Simulation summary

Pd<sub>5</sub>AuGa<sub>6</sub> intermetallic (Cmmm, No. 65)
functional: DFT-r2SCAN
ΔE<sub>f</sub>: -0.47 eV atom⁻¹

Rb2UOs3O12 (C2)
functional: DFT-r2SCAN
ΔE<sub>f</sub>: -1.82 eV atom⁻¹

RbNaI<sub>2</sub> (rubidium sodium iodide) (R-3m, No. 166)
functional: r²SCAN+rVV10
ΔE<sub>f</sub>: -1.57 eV atom⁻¹

Sr3MgIn12 (P4/mmm)
functional: DFT-r2SCAN
ΔE<sub>f</sub>: -0.31 eV atom⁻¹

La<sub>2</sub>TiPd<sub>9</sub> intermetallic (P4/mmm, No. 123)
functional: DFT-r2SCAN
ΔE<sub>f</sub>: -0.74 eV atom⁻¹

(C6H12N10)Cl2 (P-1)
functional: r²SCAN+rVV10
ΔE<sub>f</sub>: -0.14 eV atom⁻¹

Sc<sub>3</sub>Rh<sub>4</sub>Ga intermetallic (R-3m, No. 166)
functional: DFT-r2SCAN
ΔE<sub>f</sub>: -1.04 eV atom⁻¹

Na<sub>4</sub>Sc<sub>3</sub>SbSe<sub>8</sub> (R-3m, No. 166)
functional: DFT-r2SCAN
ΔE<sub>f</sub>: -1.56 eV atom⁻¹

TaMoS<sub>4</sub> (tantalum molybdenum sulfide) (Pm, No. 6)
functional: r²SCAN+rVV10
ΔE<sub>f</sub>: -1.09 eV atom⁻¹

MgTi<sub>2</sub>Pd<sub>4</sub>Zn intermetallic (R-3m, No. 166)
functional: DFT-r2SCAN
ΔE<sub>f</sub>: -0.60 eV atom⁻¹

Sr<sub>2</sub>AgIn<sub>5</sub> intermetallic (Cmcm, No. 63)
functional: DFT-r2SCAN
ΔE<sub>f</sub>: -0.44 eV atom⁻¹

PmPo (Fm-3m, No. 225)
functional: r²SCAN+rVV10
ΔE<sub>f</sub>: -1.29 eV atom⁻¹

Y<sub>2</sub>MnHfO<sub>6</sub> (yttrium manganese hafnium oxide) (P2<sub>1</sub>/c, No. 14)
functional: r²SCAN+U
ΔE<sub>f</sub>: -3.52 eV atom⁻¹

Na<sub>3</sub>Tl<sub>3</sub>FeO<sub>8</sub> (sodium thallium iron oxide) (C2/m, No. 12)
functional: DFT-r2SCAN
ΔE<sub>f</sub>: -1.22 eV atom⁻¹

LiRa<sub>4</sub>Bi<sub>3</sub>O<sub>12</sub> (lithium radium bismuth oxide) (Im-3m, No. 229)
functional: DFT-r2SCAN
ΔE<sub>f</sub>: -1.95 eV atom⁻¹

Sc<sub>3</sub>ZrN<sub>3</sub> (scandium zirconium nitride) (I-43m, No. 217)
functional: DFT-r2SCAN
ΔE<sub>f</sub>: -1.83 eV atom⁻¹

PtN<sub>2</sub>Se<sub>2</sub> (C2/m, No. 12)
functional: r²SCAN+rVV10
ΔE<sub>f</sub>: -0.26 eV atom⁻¹

LiCaVF6 (P312)
functional: r²SCAN+U
ΔE<sub>f</sub>: -3.56 eV atom⁻¹

Li<sub>2</sub>Tl<sub>2</sub>NpSe<sub>4</sub> (lithium thallium neptunium selenide) (C2/m, No. 12)
functional: r²SCAN+rVV10
ΔE<sub>f</sub>: -1.17 eV atom⁻¹

NbRuGe (Ima2)
functional: DFT-r2SCAN
ΔE<sub>f</sub>: -0.47 eV atom⁻¹

Ti<sub>8</sub>V<sub>2</sub>Ir intermetallic (C2/m, No. 12)
functional: DFT-r2SCAN
ΔE<sub>f</sub>: -0.23 eV atom⁻¹

BaGeTeO<sub>6</sub> (P-6c2, No. 188)
functional: DFT-r2SCAN
ΔE<sub>f</sub>: -1.96 eV atom⁻¹

Ta<sub>3</sub>VO<sub>8</sub> (tantalum vanadium oxide) (Cm, No. 8)
functional: r²SCAN+U
ΔE<sub>f</sub>: -2.93 eV atom⁻¹

Zn<sub>2</sub>Cr<sub>3</sub>O<sub>8</sub> (zinc chromium oxide) (P6<sub>3</sub>mc, No. 186)
functional: r²SCAN+U
ΔE<sub>f</sub>: -1.93 eV atom⁻¹